Computed values

## tetragonal Fe₈Si [I4/mmm]
r²SCAN results
reflectance at 450 nm: 52 %
reflectance at 550 nm: 56 %
reflectance at 633 nm: 59 %
reflectance at 650 nm: 59 %

## orthorhombic AuSi₂Y [Cmcm]
r²SCAN results
reflectance at 450 nm: 54 %
reflectance at 550 nm: 54 %
reflectance at 633 nm: 53 %
reflectance at 650 nm: 54 %

## tetragonal Au₄Ba₂Ga₃Si [P4̄m2]
r²SCAN results
reflectance at 450 nm: 60 %
reflectance at 550 nm: 65 %
reflectance at 633 nm: 62 %
reflectance at 650 nm: 61 %

## tetragonal BaGa₂Pt₄ [P4₂/mnm]
r²SCAN results
reflectance at 450 nm: 54 %
reflectance at 550 nm: 54 %
reflectance at 633 nm: 58 %
reflectance at 650 nm: 57 %

## MgTaNi4 [F-43m]
r²SCAN results
reflectance at 450 nm: 63 %
reflectance at 550 nm: 52 %
reflectance at 633 nm: 58 %
reflectance at 650 nm: 58 %

## PtCu2AuZn4 [Pmm2]
r²SCAN results
reflectance at 450 nm: 54 %
reflectance at 550 nm: 71 %
reflectance at 633 nm: 80 %
reflectance at 650 nm: 82 %

## hexagonal PtSiY [P6̄m2]
r²SCAN results
reflectance at 450 nm: 45 %
reflectance at 550 nm: 59 %
reflectance at 633 nm: 62 %
reflectance at 650 nm: 61 %

## tetragonal PbRu₄Sc₅ [P4/mmm]
r²SCAN results
reflectance at 450 nm: 42 %
reflectance at 550 nm: 49 %
reflectance at 633 nm: 48 %
reflectance at 650 nm: 49 %

## ThCr2Si2-type Co₂P₂Sm
r²SCAN results
reflectance at 450 nm: 43 %
reflectance at 550 nm: 48 %
reflectance at 633 nm: 48 %
reflectance at 650 nm: 49 %

## rhombohedral CoInLa₃ [R3̄c]
r²SCAN results
reflectance at 450 nm: 50 %
reflectance at 550 nm: 53 %
reflectance at 633 nm: 51 %
reflectance at 650 nm: 52 %

## tetragonal Ba₂Ga₃Ni₄Sn [P4̄m2]
r²SCAN results
reflectance at 450 nm: 43 %
reflectance at 550 nm: 56 %
reflectance at 633 nm: 61 %
reflectance at 650 nm: 62 %

## orthorhombic Sn₃Sr₂Zn₅ [Ibam]
r²SCAN results
reflectance at 450 nm: 57 %
reflectance at 550 nm: 58 %
reflectance at 633 nm: 55 %
reflectance at 650 nm: 54 %

## Hf [Fmm2]
r²SCAN results
reflectance at 450 nm: 52 %
reflectance at 550 nm: 54 %
reflectance at 633 nm: 52 %
reflectance at 650 nm: 52 %

## tetragonal Fe₃Mo [P4/mmm]
r²SCAN results
reflectance at 450 nm: 54 %
reflectance at 550 nm: 57 %
reflectance at 633 nm: 59 %
reflectance at 650 nm: 59 %

## orthorhombic PRh₅Ti₂ [Pbam]
r²SCAN results
reflectance at 450 nm: 60 %
reflectance at 550 nm: 55 %
reflectance at 633 nm: 54 %
reflectance at 650 nm: 54 %

## rhombohedral AlOZr₆ [R3̄]
r²SCAN results
reflectance at 450 nm: 51 %
reflectance at 550 nm: 54 %
reflectance at 633 nm: 56 %
reflectance at 650 nm: 56 %